NaNO$_{3}$ [R32], +2.25% shear strain between [1-100] and [0001] by GW (G₀W₀@PBE) => theoretical bandgap 7.22 eV